r²SCAN run on AmSiF7 [P2_1, No. 4] finished: Am magnetic moment = 5.40 μB
r²SCAN run on Ti2Pd2GaAl [P-6m2, No. 187] finished: Ga NQCC (absolute value) = 35.4 MHz, highest Ga NQR frequency = 17.7 MHz, Al-site Vzz = 2.82 ×10²¹ V/m², quadrupole asymmetry parameter for aluminum = 0.00, Al NQCC (absolute value) = 9.98 MHz, highest Al NQR frequency = 2.99 MHz
r²SCAN+rVV10 run on La4AuAsSe2 [P2/m, No. 10] finished: wavelength at the reflectance minimum = 590 nm, reflectance at the dip = 17 %
r²SCAN+U run on CsPuO2(CO3) [P6_3/mmc, No. 194] finished: E_f = -2.50 eV/atom
r²SCAN run on Ni2RhPtGe2 [P4mm, No. 99] finished: average volume per atom = 13.2 Å3/atom
r²SCAN+rVV10 run on C22H18CuLu2N2O18 [P-1] finished: calculated direct gap Eg^dir = 2.28 eV
r²SCAN+rVV10 shifted to the HSE06 gap run on C12H12BiBr3N2 [P-1] finished: refractive index n for 589 nm light polarised at 33° to the c axis = 1.85, n (λ = 589 nm, E at 37° to b) = 1.96, principal refractive index at 589 nm (51° from a) = 2.08
r²SCAN run on ScZr3Sn2 [P-4m2, No. 115] finished: Sc-site Vzz = -0.54 ×10²¹ V/m², quadrupole asymmetry parameter for scandium = 0.00, Sc NQCC (absolute value) = 2.85 MHz, highest Sc NQR frequency = 0.611 MHz, Sn-site Vzz = -3.43 ×10²¹ V/m², quadrupole asymmetry parameter for tin = 0.15